Calculated properties

compound & space group & system & method & result \\
\hline
Ba8As4OH2 & I4/mmm, no. 139 & - & MACE-MPA-0 (machine-learned potential) & Voigt–Reuss–Hill shear modulus 16.47 GPa; VRH Young's modulus 42.59 GPa; elastic stiffness constant C11 57.74 GPa; elastic stiffness constant C12 28.14 GPa; elastic stiffness constant C13 16.26 GPa; elastic stiffness constant C33 72.58 GPa \\
NiMn2Zn & P4/mmm, no. 123 & - & MACE-MPA-0 (machine-learned potential) & Voigt–Reuss–Hill shear modulus 47.03 GPa; VRH Young's modulus 126.0 GPa; elastic stiffness constant C11 227.1 GPa; elastic stiffness constant C12 32.51 GPa; elastic stiffness constant C13 131.0 GPa; elastic stiffness constant C33 150.9 GPa \\
CoPdSi2 & P4/mmm, no. 123 & - & PET-OMat-S (machine-learned potential) & Voigt–Reuss–Hill shear modulus 23.84 GPa; VRH Young's modulus 68.25 GPa; elastic stiffness constant C11 206.0 GPa; elastic stiffness constant C12 151.4 GPa; elastic stiffness constant C13 142.2 GPa; elastic stiffness constant C33 207.7 GPa \\
AgCu & P4/mmm, no. 123 & - & PET-OMAD-S (machine-learned potential) & Voigt–Reuss–Hill shear modulus 41.90 GPa; VRH Young's modulus 113.6 GPa; elastic stiffness constant C11 196.8 GPa; elastic stiffness constant C12 85.46 GPa; elastic stiffness constant C13 118.9 GPa; elastic stiffness constant C33 142.9 GPa \\
ordered In0.5Sc0.25Al0.25N & P3m1, no. 156 & with the lattice vectors of In2GaAlN4 & PBE & Voigt–Reuss–Hill shear modulus 53.39 GPa; VRH Young's modulus 145.2 GPa; elastic stiffness constant C11 253.6 GPa; elastic stiffness constant C12 134.5 GPa; elastic stiffness constant C13 126.8 GPa \\
ordered Ta0.5Nb0.5N & C2, no. 5 & - & PET-MAD-S 1.6 (machine-learned potential) & Voigt–Reuss–Hill shear modulus 171.9 GPa; VRH Young's modulus 425.5 GPa; Poisson's ratio (Hill) 0.237; polycrystalline P-wave velocity 6.761 km/s; isotropic aggregate VS 3.967 km/s; Debye temperature from elastic constants 580.5 K \\
In3PSb2 & P3m1, no. 156 & - & PET-OMat-S (machine-learned potential) & Voigt–Reuss–Hill shear modulus 20.36 GPa; VRH Young's modulus 52.44 GPa; elastic stiffness constant C11 72.56 GPa; elastic stiffness constant C12 28.71 GPa; elastic stiffness constant C13 20.90 GPa; elastic stiffness constant C33 84.65 GPa \\
MnCd2ZnO4 & P3m1 & - & PET-OMat-S (machine-learned potential) & Voigt–Reuss–Hill shear modulus 24.75 GPa; VRH Young's modulus 68.61 GPa; elastic stiffness constant C11 130.8 GPa; elastic stiffness constant C12 80.38 GPa; elastic stiffness constant C13 83.88 GPa; elastic stiffness constant C33 148.4 GPa \\